Computed values

1. hydroxylated monoclinic HfO2(-111), with 2.3 terminal OH and 2.3 bridging OH per nm², C atom (in C4H10O3P; bonded to 3 H and C) of reacted BuPO3H2 (split into C4H10O3P (on Hf) and H (on O)), coverage 0.76 per nm²: r²SCAN ΔSCF on r²SCAN+rVV10 geometries (remark: not checked against measurements; other products may be lower) core-level C 1s binding-energy shift (relative to C bonded to 3 H and C in gaseous BuPO3H2) -0.26 eV, initial-state part of the C 1s shift (relative to C bonded to 3 H and C in gaseous BuPO3H2) 0.47 eV, final-state (screening) part of the C 1s shift (relative to C bonded to 3 H and C in gaseous BuPO3H2) -0.73 eV
2. bare α-Al2O3(0001), C atom (bonded to 2 H, O and C) of intact adsorbed EtOH, coverage 0.73 per nm²: HSE06 ΔSCF on r²SCAN+rVV10 geometries (remark: not checked against measurements) core-level C 1s binding-energy shift (relative to C bonded to 2 H, O and C in gaseous EtOH) 0.28 eV
3. dried amorphous SiO2, with strained, exposed Si and 1.4 free OH per nm², C atom (in C4H10O3P; bonded to 2 H, C and P) of reacted BuPO3H2 (split into C4H10O3P (on Si) and H (on O)), coverage 0.69 per nm²: r²SCAN ΔSCF on r²SCAN+rVV10 geometries (remark: not checked against measurements; one small patch, and a learned potential made the glass; the surface is metastable, as it has a lower form; other products may be lower) core-level C 1s binding-energy shift (relative to C bonded to 2 H, C and P in gaseous BuPO3H2) 0.25 eV, initial-state part of the C 1s shift (relative to C bonded to 2 H, C and P in gaseous BuPO3H2) 0.83 eV, final-state (screening) part of the C 1s shift (relative to C bonded to 2 H, C and P in gaseous BuPO3H2) -0.58 eV
4. clean RuAl(110), C atom (in C2H6Si; bonded to 3 H and Si; one of 2 alike) of reacted SiHMe3 (split into C2H6Si (on Ru), H (on Ru) and CH3 (on Ru)), 1.00 nm⁻² coverage: RPBE ΔSCF on r²SCAN+rVV10 geometries (remark: not checked against measurements; other products may be lower) core-level C 1s binding-energy shift (relative to C bonded to 3 H and Si in gaseous SiHMe3, after adding the adsorbate-free surface's work function) -1.76 eV
5. Ir(111), with a quarter layer of O in fcc hollows (2×2), C atom (bonded to 3 H and C; 2.7 Å above the adsorbate-free surface's top heavy atom) of intact adsorbed Ru(EtCp)2, coverage 0.98 per nm²: r²SCAN ΔSCF on r²SCAN+rVV10 geometries (remark: not checked against measurements; partly dissociated, with a bond stretched by over 18%; the hole is probably overscreened in this small cell) core-level C 1s binding-energy shift (relative to C bonded to 3 H and C in gaseous Ru(EtCp)2, after adding the adsorbate-free surface's work function) 0.00 eV, final-state (screening) part of the C 1s shift (relative to C bonded to 3 H and C in gaseous Ru(EtCp)2, after adding the adsorbate-free surface's work function) -1.43 eV
6. adsorbate-free Mo (110) facet, C atom (in C6H6N; bonded to N and 2 C, and to Mo of the surface) of the adsorbed product of the step aniline → NHPh* + H* (aniline dissociates at a bond to H), 0.89 nm⁻² coverage: PBEsol ΔSCF on r²SCAN+rVV10 geometries (remark: not checked against measurements; the product may have lower forms) core-level C 1s binding-energy shift (relative to C bonded to N and 2 C in gaseous aniline, after adding the adsorbate-free surface's work function) -1.34 eV
7. hydroxyl-covered monoclinic ZrO2(-111) with a bridging OH density of 4.5 × 10¹⁴ cm⁻², C atom (bonded to H and 2 C; one of 3 alike) of intact adsorbed pyridine, 0.75 nm⁻² coverage: PBEsol ΔSCF on r²SCAN+rVV10 geometries (remark: not checked against measurements) core-level C 1s binding-energy shift (relative to C bonded to H and 2 C in gaseous pyridine, 1.39 and 1.39 Å from its heavy neighbours) -0.41 eV
8. adsorbate-free Ru (0001) facet, C atom (in C2H6Al; bonded to 3 H and Al, and to Ru of the surface) of the adsorbed product of the step AlMe3 → AlMe2* + Me*, 0.99 nm⁻² coverage: PBEsol ΔSCF on r²SCAN+rVV10 geometries (remark: not checked against measurements; the product may have lower forms) core-level C 1s binding-energy shift (relative to C bonded to 3 H and Al in gaseous AlMe3, after adding the adsorbate-free surface's work function) -0.71 eV